BLYP predicts that the (100) surface of LaRuNAs (No. 129) (8.1 Å film) has an electron work function of 2.54 eV.

HSE06 gives a (001)-cut slab of TiTa2Ge6 (about 14 Å thick ({0001} on the underlying hexagonal axes), with Zr for the outermost Ta) an electron work function of 3.53 eV.

HSE06 gives the (010) surface of Ag5Cu (No. 8) (8.5 Å film) an electron work function of 4.01 eV.

LDA gives niobium on the titanium site (next to 1 S and 5 Se) in a sheet of ordered Hf0.6Ti0.4S0.8Se1.2 (1 in 4) an electron work function of 5.60 eV.

MVS predicts that the (010) surface of TaMoN (Cm) (4.4 Å film) has an electron work function of 3.61 eV.

PBEsol gives the (10-10) surface of RhB (No. 194) (8.7 Å film) an electron work function of 4.42 eV.

HSE06 gives the (111) surface of ordered W0.5Mo0.5 (No. 227) (14.5 Å film) an electron work function of 4.24 eV.

HSE06 predicts that the (10-10) surface of MnFeAs (No. 189) (5.4 Å film) has an electron work function of 4.12 eV.

HSE12s gives a 2D sheet of TiMnS4 (No. 10) (2 layers) (remark: doubtful: this k-mesh is coarse for a metal) an electron work function of 6.08 eV.

r2SCAN+rVV10 predicts that the (001) surface of TiTa (No. 129) (19.3 Å film) has an electron work function of 3.37 eV.

PBEsol predicts that the (110) surface of Mg3HfPd4 (No. 123) (4.6 Å film) has an electron work function of 3.94 eV.

SOGGA predicts that the (10-11) surface of Cu2SnP2 (No. 164) (5.9 Å film) has an electron work function of 4.65 eV.

HISS predicts that a (11-20) film of TaWC2 (about 7 Å thick) has an electron work function of 4.51 eV.

SCAN+rVV10 gives the (0001) surface of BaMg3 (No. 194) (10.7 Å film) an electron work function of 3.20 eV.

r2SCAN+D3(BJ)+SOC gives the (11-20) surface of LaScSe2 (No. 166) (15.9 Å film) an electron work function of 2.62 eV.

PBEsol gives the (10-10) surface of Sr2PtIn6 (No. 164) (17.1 Å film) an electron work function of 3.15 eV.

r²SCAN predicts that the (10-10) surface of Fe6Ge2P (No. 189) (5.5 Å film) has an electron work function of 4.62 eV.

rev-vdW-DF2 gives the (001) surface of Sr5Ca2 (No. 12) (9.1 Å film) an electron work function of 2.40 eV.

r2SCAN+SOC gives the (100) surface of Y5InTe4 (I4/m) (9.6 Å film) an electron work function of 3.05 eV.

r2SCAN+rVV10 predicts that the (110) surface of TaW4Ir5 (P4/mmm) (3.9 Å film) has an electron work function of 4.67 eV.

LDA predicts that the (110) surface of ZrCu2Zn (No. 225) (10.8 Å film) has an electron work function of 4.23 eV.

r2SCAN+SOC gives the (0001) surface of Sr2PtSn6 (No. 164) (18.0 Å film) (remark: doubtful: the cells may differ in a second way, such as a distortion that only some of them made, so their differences needn't come from the stated change) an electron work function of 4.51 eV.

r²SCAN gives the (100) surface of GaSb (No. 119) (8.2 Å film) (remark: doubtful) an electron work function of 4.54 eV. In experiments on GaSb (F-43m), the work function is 4 eV (single crystal, (100) face, p-type).

r²SCAN predicts that the (001) surface of Co2Pd6Ni (No. 69) (11.4 Å film) has an electron work function of 4.85 eV.